Relaxed structures from a DFT study of B on Ga's site at the Sb core of the 90° Shockley partial in GaSb (F-43m)

They can include metastable forms and reference structures, such as a clean host or a free molecule. Learned potentials proposed many of the starting structures, and made any amorphous part.

Carriers that the clean core traps (288 Ga and 288 Sb atoms, charge -2), relaxed in r2SCAN:
576
Lattice="21.2393 -21.3152 0.0118 23.7565 21.3152 -0.032 0 0 17.3492" pbc="T T T"
Sb 22.118 -18.207 0.018
Ga 24.591 -17.306 0.016
Sb 16.966 -14.644 0.01
Sb 24.487 -14.649 0.012
Ga 19.475 -13.754 0.015
Ga 26.952 -13.712 0.006
Sb 11.874 -11.112 0.019
Sb 19.439 -11.091 0.012
Sb 26.92 -11.072 0.003
Ga 21.949 -10.207 0.009
Sb 29.428 -7.556 -0.002
Sb 21.981 -7.549 0.012
Ga 16.978 -6.651 0.004
Ga 24.487 -6.654 0.007
Ga 31.918 -6.689 0.015
Ga 9.302 -6.622 0.018
Sb 9.211 -3.957 0.021
Sb 17.1 -3.989 -0.001
Sb 24.601 -3.999 0.012
Sb 31.949 -4.049 0.008
Ga 4.15 -3.103 0.021
Ga 19.652 -3.112 0.006
Ga 27.107 -3.092 -0.004
Sb 20.005 -0.465 0.007
Sb 27.439 -0.45 -0.012
Ga 22.519 0.453 -0.006
Sb 30.422 3.042 -0.013
Sb 38.339 3.049 -0.001
Sb 22.851 3.101 0.004
Sb 15.514 3.234 0.002
Ga 33.032 3.858 0.023
Ga 25.38 4.002 0.002
Ga 40.83 4.01 -0.011
Ga 17.994 4.052 0.004
Sb 33.084 6.568 0.006
Sb 18.066 6.684 0.003
Sb 25.499 6.662 0.002
Ga 28.022 7.545 0.006
Ga 35.611 7.501 -0.014
Ga 20.55 7.565 -0.002
Sb 20.573 10.212 -0.002
Sb 28.06 10.21 0
Ga 15.61 11.054 0.013
Ga 23.061 11.107 -0.007
Ga 30.58 11.093 0.006
Sb 15.584 13.688 0.039
Sb 23.024 13.761 -0.011
Sb 30.554 13.764 -0.006
Ga 18.055 14.582 -0.019
Ga 25.515 14.655 -0.011
Sb 25.413 17.312 -0.017
Ga 20.405 18.18 -0.015
Ga 34.452 -3.283 0.133
Sb 3.792 -0.445 0.11
Ga 8.599 0.432 0.082
Ga 1.257 0.453 0.052
Ga 14.944 0.675 0.346
Sb 34.923 -0.698 0.572
Ga 12.656 0.665 1.345
Sb 37.562 -0.642 1.904
Sb 13.225 -3.862 2.006
Sb 11.874 3.157 2.026
Sb 30.625 -11.093 2.145
Ga 13.171 -6.552 2.096
Ga 37.997 -3.247 2.149
Ga 15.855 -3.048 2.147
Sb 31.012 -0.474 2.1
Ga 26.217 0.462 2.145
Ga 7.027 4.058 2.126
Ga 14.285 4.15 2.135
Ga 9.415 7.597 2.099
Sb 21.658 17.285 2.15
Sb 18.382 -18.196 2.179
Ga 20.87 -17.295 2.186
Sb 20.748 -14.642 2.18
Sb 28.188 -14.618 2.157
Ga 15.644 -13.807 2.179
Ga 23.24 -13.755 2.177
Sb 15.644 -11.116 2.173
Sb 23.199 -11.1 2.175
Ga 33.126 -10.279 2.158
Ga 10.618 -10.17 2.19
Ga 18.168 -10.214 2.183
Ga 25.688 -10.198 2.175
Sb 33.114 -7.657 2.161
Sb 10.632 -7.47 2.18
Sb 18.206 -7.54 2.191
Sb 25.714 -7.548 2.174
Ga 20.735 -6.662 2.183
Ga 28.209 -6.661 2.164
Sb 5.458 -3.968 2.198
Sb 20.856 -3.999 2.193
Sb 28.299 -4.009 2.164
Ga 23.383 -3.097 2.178
Ga 30.797 -3.134 2.18
Ga 7.964 -3.02 2.235
Sb 16.407 -0.432 2.248
Sb 23.682 -0.444 2.187
Ga 18.9 0.44 2.209
Ga 42.537 0.47 2.154
Sb 34.264 2.981 2.248
Sb 4.593 3.102 2.175
Sb 19.147 3.096 2.175
Sb 26.621 3.105 2.171
Ga 36.915 3.838 2.155
Ga 21.643 3.998 2.176
Ga 29.197 3.966 2.166
Sb 29.286 6.641 2.171
Sb 36.872 6.553 2.151
Sb 21.761 6.655 2.169
Sb 14.349 6.76 2.167
Ga 31.836 7.491 2.186
Ga 16.847 7.56 2.171
Ga 24.261 7.559 2.17
Sb 16.855 10.191 2.176
Sb 24.303 10.219 2.166
Sb 31.865 10.191 2.171
Ga 19.33 11.089 2.168
Ga 26.808 11.115 2.166
Sb 19.291 13.734 2.163
Sb 26.787 13.778 2.162
Ga 21.765 14.634 2.159
Ga 29.295 14.682 2.166
Ga 24.125 18.193 2.151
Sb 23.795 20.853 2.168
Ga 35.592 -6.816 2.251
Sb 35.562 -4.192 2.322
Ga 5.092 0.459 2.263
Sb 7.682 -0.355 2.423
Ga 33.489 0.41 2.498
Sb 12.668 -0.379 3.877
Ga 12.079 -2.975 4.23
Sb 41.243 -0.465 4.247
Ga 38.666 0.434 4.183
Ga 10.669 4.111 4.226
Sb 16.962 -14.659 4.343
Sb 24.477 -14.655 4.347
Ga 19.473 -13.767 4.346
Ga 26.955 -13.764 4.34
Sb 19.442 -11.104 4.345
Sb 26.904 -11.119 4.339
Ga 14.388 -10.166 4.331
Ga 21.95 -10.217 4.344
Ga 29.386 -10.247 4.322
Sb 21.986 -7.558 4.344
Sb 29.378 -7.617 4.331
Sb 14.407 -7.47 4.306
Ga 31.878 -6.841 4.329
Ga 24.488 -6.656 4.341
Sb 31.869 -4.228 4.323
Sb 39.209 -4.062 4.345
Sb 24.604 -4.001 4.34
Ga 27.11 -3.104 4.331
Sb 27.372 -0.451 4.332
Ga 29.875 0.426 4.28
Ga 1.248 0.457 4.346
Sb 15.432 3.102 4.281
Sb 22.859 3.103 4.346
Sb 38.31 3.081 4.309
Sb 8.203 3.229 4.329
Ga 17.922 3.976 4.337
Ga 25.387 4.008 4.337
Ga 40.83 3.994 4.307
Sb 18.037 6.628 4.335
Sb 10.653 6.739 4.252
Sb 25.51 6.672 4.336
Ga 20.524 7.531 4.337
Ga 35.621 7.497 4.33
Ga 13.127 7.603 4.336
Ga 28.036 7.564 4.332
Sb 13.118 10.223 4.339
Sb 20.559 10.185 4.333
Sb 28.085 10.237 4.33
Ga 23.046 11.091 4.335
Ga 30.61 11.142 4.329
Sb 23.012 13.747 4.33
Sb 30.62 13.832 4.326
Ga 18.052 14.606 4.337
Ga 25.501 14.642 4.328
Sb 25.388 17.297 4.323
Ga 20.407 18.198 4.309
Sb 22.122 -18.205 4.356
Ga 24.597 -17.305 4.356
Sb 11.877 -11.114 4.352
Ga 16.953 -6.612 4.358
Ga 9.388 -6.501 4.358
Sb 17.04 -3.939 4.37
Sb 9.414 -3.79 4.362
Ga 4.116 -3.116 4.355
Ga 19.614 -3.09 4.359
Sb 3.759 -0.456 4.362
Sb 19.966 -0.442 4.441
Ga 15.153 0.429 4.399
Ga 22.507 0.453 4.388
Sb 30.423 3.054 4.361
Ga 33.05 3.881 4.429
Sb 33.084 6.582 4.386
Ga 15.622 11.028 4.354
Sb 15.607 13.65 4.38
Ga 34.29 -3.303 4.484
Ga 8.795 0.664 4.696
Sb 33.788 -0.706 4.948
Ga 11.075 0.654 5.7
Sb 31.185 -0.665 6.296
Sb 37.688 -0.494 6.422
Ga 42.465 0.447 6.449
Sb 11.816 3.145 6.375
Ga 9.425 7.579 6.442
Sb 18.348 -18.21 6.518
Ga 20.845 -17.314 6.522
Sb 20.732 -14.655 6.521
Sb 28.185 -14.611 6.525
Ga 15.696 -13.752 6.512
Ga 23.228 -13.769 6.519
Sb 15.67 -11.078 6.496
Sb 23.186 -11.112 6.517
Sb 30.629 -11.101 6.488
Ga 10.621 -10.174 6.522
Ga 18.191 -10.2 6.512
Ga 25.676 -10.216 6.506
Ga 33.117 -10.246 6.519
Sb 25.697 -7.567 6.512
Sb 33.106 -7.624 6.525
Sb 10.633 -7.475 6.524
Sb 18.228 -7.537 6.508
Ga 35.598 -6.809 6.548
Ga 20.753 -6.659 6.513
Ga 28.192 -6.701 6.505
Ga 13.167 -6.556 6.496
Sb 28.253 -4.058 6.508
Sb 5.431 -4.004 6.511
Sb 20.878 -4.002 6.511
Sb 13.215 -3.864 6.487
Ga 30.746 -3.264 6.48
Ga 37.952 -3.158 6.493
Ga 23.406 -3.1 6.515
Ga 7.924 -3.05 6.51
Sb 23.743 -0.452 6.532
Ga 26.253 0.473 6.521
Sb 4.592 3.115 6.515
Sb 19.12 3.088 6.515
Sb 26.614 3.118 6.513
Ga 14.301 4.009 6.467
Ga 21.632 3.985 6.51
Ga 29.17 3.998 6.503
Ga 37.03 3.973 6.519
Ga 7.037 4.07 6.525
Sb 21.754 6.647 6.508
Sb 36.945 6.646 6.497
Sb 14.326 6.658 6.488
Sb 29.277 6.665 6.507
Ga 16.819 7.512 6.503
Ga 24.259 7.546 6.505
Ga 31.815 7.543 6.523
Sb 16.849 10.148 6.513
Sb 24.299 10.206 6.502
Sb 31.856 10.225 6.506
Ga 19.323 11.067 6.5
Ga 26.805 11.096 6.5
Sb 19.294 13.715 6.496
Sb 26.775 13.758 6.495
Ga 21.76 14.646 6.494
Ga 29.28 14.651 6.49
Sb 21.654 17.303 6.487
Ga 24.125 18.207 6.489
Sb 23.789 20.868 6.478
Sb 35.563 -4.185 6.592
Ga 15.808 -3.007 6.564
Sb 7.34 -0.434 6.616
Ga 18.668 0.448 6.602
Ga 4.862 0.454 6.563
Sb 34.509 3.05 6.589
Sb 16.064 -0.346 6.75
Ga 35.232 0.467 6.796
Sb 11.072 -0.41 8.208
Sb 14.444 -7.518 8.643
Ga 11.709 -3.005 8.556
Sb 27.549 -0.453 8.62
Ga 30.142 0.441 8.605
Ga 38.816 0.382 8.648
Sb 30.472 3.089 8.642
Ga 10.682 4.092 8.563
Sb 10.644 6.719 8.612
Sb 22.113 -18.209 8.692
Ga 24.587 -17.309 8.691
Sb 16.963 -14.65 8.688
Sb 24.483 -14.652 8.687
Ga 19.472 -13.757 8.692
Ga 26.949 -13.717 8.681
Sb 11.88 -11.102 8.695
Sb 19.44 -11.092 8.689
Sb 26.915 -11.077 8.679
Ga 14.403 -10.198 8.671
Ga 21.95 -10.207 8.687
Ga 29.406 -10.206 8.657
Sb 29.42 -7.565 8.674
Sb 21.986 -7.546 8.689
Ga 24.495 -6.652 8.686
Ga 31.912 -6.709 8.692
Ga 9.303 -6.623 8.693
Ga 16.983 -6.647 8.681
Sb 31.951 -4.069 8.685
Sb 39.197 -4.076 8.65
Sb 9.212 -3.957 8.697
Sb 17.106 -3.985 8.677
Sb 24.616 -3.992 8.689
Ga 4.148 -3.102 8.693
Ga 19.659 -3.108 8.687
Ga 27.132 -3.094 8.685
Sb 20.018 -0.462 8.691
Sb 41.343 -0.468 8.656
Ga 1.238 0.449 8.712
Ga 22.54 0.45 8.69
Sb 38.33 3.038 8.677
Sb 8.265 3.11 8.663
Sb 22.855 3.101 8.683
Sb 15.513 3.236 8.679
Ga 33.073 3.918 8.705
Ga 25.383 4.002 8.685
Ga 40.822 3.999 8.669
Ga 17.992 4.055 8.682
Sb 33.093 6.609 8.674
Sb 18.064 6.686 8.681
Sb 25.5 6.662 8.679
Ga 28.025 7.541 8.683
Ga 35.628 7.514 8.668
Ga 13.126 7.568 8.653
Ga 20.547 7.568 8.675
Sb 13.118 10.195 8.664
Sb 20.571 10.215 8.674
Sb 28.062 10.207 8.675
Ga 15.617 11.021 8.676
Ga 23.059 11.111 8.668
Ga 30.58 11.094 8.682
Sb 15.598 13.645 8.691
Sb 23.021 13.765 8.664
Sb 30.554 13.765 8.669
Ga 18.048 14.597 8.655
Ga 25.513 14.657 8.663
Sb 25.41 17.314 8.657
Ga 20.398 18.189 8.658
Ga 34.45 -3.284 8.796
Sb 3.779 -0.446 8.776
Ga 8.6 0.431 8.756
Ga 14.94 0.677 9.024
Sb 34.899 -0.692 9.143
Ga 12.654 0.666 10.021
Sb 13.226 -3.862 10.681
Sb 37.497 -0.642 10.722
Sb 11.873 3.158 10.703
Sb 28.186 -14.618 10.833
Sb 15.648 -11.113 10.849
Sb 30.62 -11.091 10.825
Ga 33.114 -10.265 10.843
Ga 28.219 -6.653 10.845
Ga 13.171 -6.552 10.772
Ga 37.975 -3.247 10.836
Ga 15.855 -3.047 10.822
Ga 26.334 0.448 10.832
Ga 42.527 0.463 10.82
Sb 4.591 3.102 10.848
Sb 26.643 3.101 10.841
Ga 36.921 3.834 10.838
Ga 7.026 4.058 10.801
Ga 14.283 4.151 10.812
Sb 29.297 6.631 10.842
Sb 36.879 6.552 10.832
Sb 21.761 6.657 10.844
Sb 14.349 6.761 10.845
Ga 9.411 7.598 10.776
Ga 16.845 7.563 10.85
Ga 24.261 7.56 10.845
Sb 24.303 10.22 10.84
Sb 31.866 10.195 10.847
Ga 19.327 11.095 10.841
Ga 26.808 11.115 10.84
Sb 19.285 13.741 10.837
Sb 26.786 13.778 10.836
Ga 21.76 14.639 10.832
Ga 29.294 14.682 10.841
Sb 21.651 17.289 10.823
Ga 24.119 18.194 10.822
Sb 23.788 20.853 10.831
Sb 18.376 -18.201 10.859
Ga 20.863 -17.297 10.862
Sb 20.747 -14.643 10.856
Ga 15.646 -13.806 10.858
Ga 23.24 -13.753 10.853
Sb 23.202 -11.097 10.851
Ga 10.621 -10.17 10.868
Ga 18.171 -10.211 10.86
Ga 25.692 -10.194 10.852
Sb 33.101 -7.641 10.855
Sb 10.633 -7.47 10.856
Sb 18.213 -7.536 10.867
Sb 25.723 -7.543 10.853
Ga 35.601 -6.873 10.886
Ga 20.743 -6.657 10.861
Sb 35.576 -4.274 10.943
Sb 5.455 -3.968 10.871
Sb 20.873 -3.994 10.869
Sb 28.322 -4 10.854
Ga 23.406 -3.092 10.86
Ga 30.828 -3.136 10.869
Ga 7.962 -3.02 10.909
Sb 31.087 -0.481 10.876
Sb 16.407 -0.431 10.922
Sb 23.759 -0.444 10.857
Ga 18.898 0.444 10.884
Ga 5.085 0.459 10.93
Sb 34.269 3.005 10.905
Sb 19.146 3.099 10.851
Ga 21.643 4 10.851
Ga 29.218 3.951 10.855
Ga 31.842 7.497 10.869
Sb 16.853 10.192 10.857
Sb 7.677 -0.356 11.094
Ga 33.546 0.427 11.077
Sb 12.665 -0.38 12.551
Ga 12.077 -2.975 12.904
Ga 38.741 0.399 12.893
Ga 10.669 4.114 12.901
Sb 10.654 6.742 12.928
Sb 22.124 -18.201 13.029
Ga 24.599 -17.299 13.03
Sb 16.964 -14.663 13.02
Sb 24.484 -14.647 13.022
Ga 19.472 -13.765 13.023
Ga 26.962 -13.748 13.016
Sb 11.879 -11.117 13.029
Sb 19.446 -11.102 13.021
Sb 26.92 -11.098 13.016
Ga 14.388 -10.166 13.006
Ga 21.954 -10.213 13.02
Ga 29.401 -10.208 13
Sb 21.995 -7.554 13.021
Sb 29.414 -7.57 13.014
Sb 14.408 -7.47 12.98
Ga 31.904 -6.719 13.019
Ga 16.954 -6.611 13.032
Ga 24.5 -6.647 13.021
Ga 9.386 -6.502 13.033
Sb 39.209 -4.054 13.026
Sb 24.63 -3.994 13.021
Sb 17.043 -3.938 13.043
Sb 9.412 -3.79 13.036
Ga 4.113 -3.116 13.028
Ga 19.619 -3.088 13.03
Ga 27.141 -3.091 13.032
Sb 34.918 -0.693 12.99
Sb 3.76 -0.456 13.031
Sb 41.31 -0.458 12.959
Sb 27.482 -0.449 13.036
Ga 1.25 0.459 13.01
Ga 22.53 0.451 13.042
Sb 30.438 3.045 13.049
Sb 15.432 3.101 12.955
Sb 22.867 3.102 13.014
Sb 38.304 3.051 12.997
Sb 8.203 3.231 13.003
Ga 17.92 3.982 13.013
Ga 25.399 4 13.011
Ga 40.811 3.988 12.986
Sb 18.035 6.635 13.015
Sb 25.515 6.667 13.006
Ga 20.523 7.534 13.01
Ga 35.624 7.493 13.01
Ga 13.126 7.61 13.012
Ga 28.041 7.556 13.004
Sb 13.118 10.232 13.014
Sb 20.557 10.187 13.005
Sb 28.087 10.231 13.002
Ga 15.622 11.043 13.034
Ga 23.044 11.093 13.008
Ga 30.611 11.139 13.008
Sb 23.009 13.749 13.002
Sb 30.619 13.83 13.001
Ga 18.05 14.617 13.012
Ga 25.499 14.642 13.001
Sb 25.385 17.298 12.994
Ga 20.411 18.205 12.988
Sb 31.924 -4.09 13.055
Ga 34.393 -3.253 13.077
Sb 19.981 -0.442 13.103
Ga 15.15 0.428 13.071
Ga 33.044 3.875 13.102
Sb 33.09 6.578 13.062
Sb 15.602 13.665 13.057
Ga 30.036 0.385 13.159
Ga 8.791 0.664 13.369
Ga 11.072 0.655 14.373
Sb 11.816 3.144 15.049
Sb 37.696 -0.479 15.138
Ga 42.535 0.454 15.131
Ga 14.302 4.008 15.14
Ga 9.427 7.588 15.116
Sb 18.355 -18.209 15.192
Ga 20.849 -17.308 15.196
Sb 20.74 -14.649 15.195
Sb 28.188 -14.605 15.199
Ga 15.682 -13.765 15.184
Ga 23.235 -13.759 15.193
Sb 15.664 -11.088 15.17
Sb 23.197 -11.101 15.191
Sb 30.634 -11.089 15.162
Ga 10.62 -10.176 15.196
Ga 18.186 -10.205 15.186
Ga 25.688 -10.195 15.181
Ga 33.118 -10.223 15.189
Sb 33.112 -7.597 15.196
Sb 10.631 -7.477 15.198
Sb 18.225 -7.541 15.181
Sb 25.721 -7.544 15.189
Ga 35.6 -6.769 15.23
Ga 20.75 -6.661 15.185
Ga 28.217 -6.65 15.184
Ga 13.166 -6.557 15.17
Sb 5.429 -4.004 15.185
Sb 20.876 -4.004 15.181
Sb 28.325 -4.005 15.199
Sb 13.214 -3.865 15.16
Ga 23.404 -3.101 15.184
Ga 37.976 -3.132 15.182
Ga 7.923 -3.049 15.184
Ga 15.807 -3.007 15.235
Ga 30.791 -3.029 15.198
Sb 23.739 -0.453 15.193
Sb 31.48 -0.493 15.192
Ga 4.859 0.455 15.236
Ga 26.25 0.463 15.177
Sb 4.593 3.118 15.189
Sb 19.122 3.088 15.185
Sb 26.62 3.111 15.186
Ga 36.993 3.931 15.188
Ga 21.635 3.984 15.178
Ga 29.179 3.998 15.188
Ga 7.038 4.074 15.199
Sb 21.756 6.647 15.178
Sb 36.932 6.616 15.176
Sb 14.328 6.658 15.159
Sb 29.277 6.664 15.183
Ga 16.816 7.526 15.183
Ga 24.261 7.543 15.175
Ga 31.818 7.529 15.202
Sb 16.843 10.165 15.198
Sb 24.299 10.204 15.173
Sb 31.858 10.215 15.184
Ga 19.324 11.066 15.174
Ga 26.805 11.094 15.172
Sb 19.294 13.711 15.166
Sb 26.774 13.757 15.166
Ga 21.761 14.643 15.17
Ga 29.279 14.652 15.164
Sb 21.657 17.298 15.161
Ga 24.128 18.205 15.166
Sb 23.834 20.87 15.165
Sb 35.575 -4.146 15.256
Sb 7.338 -0.433 15.29
Ga 18.67 0.447 15.264
Sb 34.467 2.99 15.256
Sb 16.066 -0.347 15.419
Ga 35.074 0.357 15.404
Sb 11.071 -0.41 16.882
Ga 11.709 -3.004 17.23
Ga 29.991 0.386 17.165
Ga 10.683 4.094 17.236
Ga 14.396 -10.204 17.343
Ga 29.41 -10.198 17.33
Sb 14.44 -7.524 17.316
Sb 39.209 -4.096 17.321
Sb 41.407 -0.47 17.327
Ga 38.924 0.425 17.256
Sb 8.266 3.112 17.337
Sb 10.646 6.721 17.283
Ga 13.13 7.568 17.321
Sb 13.122 10.195 17.326
